[PBE] Ba (elemental barium) (Im-3m): lattice constant a = 5.019 Å, density = 3.608 g/cm³, mean distance to the nearest neighbour = 4.346 Å, mean distance from Ba to its 8 nearest neighbours = 4.346 Å; vs experiment: a = 5.025 Å (cI2), density = 3.61 g/cm³ (bcc (A2), 298 K)
[PBE] MgZnO2 (Cmmm): lattice constant a = 7.881 Å, lattice constant b = 7.887 Å, lattice constant c = 3.302 Å, density = 3.937 g/cm³, mean distance to the nearest neighbour = 1.971 Å, shortest distance between two atoms = 1.957 Å
[PBE] L12 Pt3Al: lattice constant a = 3.917 Å; vs experiment: a = 3.876 Å (Cu3Au type)
[LDA] Sr3CdIrO6 (R-3c), Ga_{Ir}, substitution level 1/4: lattice constant a = 9.443 Å, lattice constant c = 11.48 Å, mean distance from the doped site to its 6 nearest neighbours = 2.014 Å, change in volume per atom = -0.118 %
[PBE+D3(BJ)] ordered Hf0.5Zr0.5Se1.5S1.5 (Pm), P_{S} (site 3 of 3), substitution level 1/12: lattice constant a = 5.232 Å, lattice constant b = 3.627 Å, lattice constant c = 9.118 Å, mean distance from the doped site to its 4 nearest neighbours = 2.740 Å, change in volume per atom = -0.398 %
[PBE] GaAlSe3 (Cc): lattice constant a = 11.94 Å, lattice constant b = 6.835 Å, lattice constant c = 7.467 Å, density = 4.233 g/cm³, mean distance to the nearest neighbour = 2.396 Å, β of the conventional cell = 120.8 °
[PBE] Li2Mg3As2S (P4/mmm), Si_{As}, substitution level 1/8: lattice constant a = 3.852 Å, lattice constant c = 9.815 Å, mean distance from the doped site to its 9 nearest neighbours = 2.765 Å, change in volume per atom = 0.162 %
[PBEsol] Nb2CN (Pmmn): lattice constant a = 3.126 Å, lattice constant b = 4.397 Å, lattice constant c = 6.274 Å
[rVV10] ordered Ge0.5Si0.5CrTe3 (R3): lattice constant a = 6.939 Å, lattice constant c = 20.66 Å, density = 5.611 g/cm³, mean distance to the nearest neighbour = 2.597 Å, mean spacing of the layers = 6.887 Å
[PBE] NbMo2 (P-3m1): lattice constant a = 4.515 Å, lattice constant c = 2.791 Å, density = 9.596 g/cm³, mean distance to the nearest neighbour = 2.763 Å, mean distance from Mo to its 8 nearest neighbours = 2.772 Å
[PBEsol] B3 beryllium selenide, Te_{Se}, substitution level 1/27: lattice constant a = 5.160 Å, mean distance from the doped site to its 4 nearest neighbours = 2.361 Å, change in volume per atom = 1.068 %
[PBE] AgScS2 (R3m): lattice constant a = 3.766 Å, lattice constant c = 20.63 Å, density = 4.264 g/cm³, mean distance to the nearest neighbour = 2.519 Å, shortest distance between two atoms = 2.434 Å
[r²SCAN+D3(BJ)] Bi2Sb4Se6Te3 (C2/m): lattice constant a = 19.89 Å, lattice constant b = 4.148 Å, lattice constant c = 13.77 Å, density = 6.614 g/cm³, mean distance to the nearest neighbour = 2.866 Å, β of the conventional cell = 128.9 °
[PBEsol] CoNiB2 (Amm2), Au_{Co}, with 16.7% gold: lattice constant a = 2.991 Å, lattice constant b = 2.967 Å, lattice constant c = 7.306 Å, mean distance from the doped site to its 7 nearest neighbours = 2.300 Å, change in volume per atom = 4.718 %
[PBEsol] CoNi3Si4 (Pm), Fe substituting for Co, under +2% of biaxial strain in the (100) plane (on the ordered crystal's own axes), 1 in 4: lattice constant a = 5.044 Å, lattice constant b = 3.304 Å, lattice constant c = 5.738 Å, mean distance from the doped site to its 10 nearest neighbours = 2.459 Å, change in volume per atom = -0.041 %
[PBE] InAl3As4 (P-43m), Mg substituting for Al, 1 in 12: lattice constant a = 5.858 Å, mean distance from the doped site to its 4 nearest neighbours = 2.603 Å, change in volume per atom = 0.979 %
[PBE] ordered Ba0.75Sr0.25S (Pm-3m), Rb_{Sr}, substitution level 1/4: lattice constant a = 6.394 Å, mean distance from the doped site to its 6 nearest neighbours = 3.405 Å, change in volume per atom = 1.398 %
[PBE] moissanite-6H (carborundum), P_{Si} (site 3 of 3), with 4.17% phosphorus: lattice constant a = 3.092 Å, lattice constant c = 15.15 Å, mean distance from the doped site to its 4 nearest neighbours = 1.844 Å, change in volume per atom = -0.422 %
[r²SCAN+D3(BJ)] ordered GaTe0.75Se0.25 (P3m1), P_{Te} (site 2 of 3), substitution level 1/12: lattice constant a = 3.983 Å, lattice constant c = 16.40 Å, mean distance from the doped site to its 3 nearest neighbours = 2.333 Å, change in volume per atom = -3.092 %
[PBEsol] ordered Ge1.5Si1.5N4 (R3), O_{N} (next to 2 Ge and 1 Si), substitution level 1/16: lattice constant a = 9.478 Å, lattice constant c = 5.756 Å, mean distance from the doped site to its 3 nearest neighbours = 1.914 Å, change in volume per atom = 1.529 %
[PBE] PbSnSSe (R3m), Ga_{Sn}, substitution level 1/7: lattice constant a = 4.253 Å, lattice constant c = 20.86 Å, mean distance from the doped site to its 6 nearest neighbours = 3.011 Å, change in volume per atom = -2.730 %
[PBEsol] Hg3SeTe2 (P3m1): lattice constant a = 4.524 Å, lattice constant c = 11.07 Å
[PBEsol] FeSi-type cobalt monosilicide, Zn_{Co}, substitution level 1/16: lattice constant a = 4.412 Å, mean distance from the doped site to its 13 nearest neighbours = 2.564 Å, change in volume per atom = 1.731 %
[PBEsol] fcc cobalt metal, Mn_{Co}, with 3.7% manganese: lattice constant a = 3.476 Å, mean distance from the doped site to its 12 nearest neighbours = 2.486 Å, change in volume per atom = 0.433 %